Calculated properties

Q: What does MACE-MPA-0 (machine-learned potential) give for ordered Sn0.75Si0.25O2 in R-3, No. 148 (+2% strain applied along the [11-20] axis)?
A: The energy difference ΔE with respect to the unstrained lattice is 3.835 meV atom⁻¹ and the uniaxial tensile stress (negative in compression) is 5.843 GPa.

Task: estimate the SevenNet-l3i5 (machine-learned potential) result for Mg3SSe2 in P3m1 (-1.5% uniaxial strain along [11-20]).
Answer: energy difference ΔE with respect to the unstrained lattice 0.896 meV atom⁻¹ and uniaxial tensile stress (negative in compression) -0.747 GPa

Task: estimate the PBEsol result for stannite SnZnCu2Se4 (biaxially strained by +1.5% in the (100) plane, cell otherwise fixed).
Answer: energy difference ΔE with respect to the unstrained lattice 4.191 meV atom⁻¹ and half-trace of the in-plane stress tensor (compression negative) 1.984 GPa

Task: estimate the PBE+D3(BJ) result for TiWS3Se in P3m1 (+0.75% biaxial strain in the (0001) plane).
Answer: energy difference ΔE with respect to the unstrained lattice 1.378 meV atom⁻¹ and half-trace of the in-plane stress tensor (compression negative) 1.708 GPa

Q: What does MACE-MPA-0 (machine-learned potential) give for ordered CoGe0.5Si0.5 in P21, No. 4 (+4.5% shear, axes [001] and [010])?
A: The energy difference ΔE with respect to the unstrained lattice is 8.057 meV atom⁻¹ and the shear stress τ is 4.955 GPa.

Task: estimate the PET-MAD-S 1.6 (machine-learned potential) result for rhombohedral AlBiO3 in R3c, No. 161 (uniaxially strained by +2.4% along [0001], zero transverse strain).
Answer: energy difference ΔE with respect to the unstrained lattice 4.537 meV atom⁻¹ and uniaxial tensile stress (negative in compression) 5.379 GPa

Q: What does GFN1-xTB (tight binding) give for HfTi5C3N3 in Cm (+2.4% biaxial strain in the (100) plane)?
A: The energy difference ΔE with respect to the unstrained lattice is 15.12 meV atom⁻¹ and the half-trace of the in-plane stress tensor (compression negative) is 9.438 GPa.

Task: estimate the PW91 result for ordered Si0.5Ge0.5 in P3m1, No. 156 (-0.75% strain applied along the [0001] axis).
Answer: energy difference ΔE with respect to the unstrained lattice 0.680 meV atom⁻¹ and uniaxial tensile stress (negative in compression) -1.315 GPa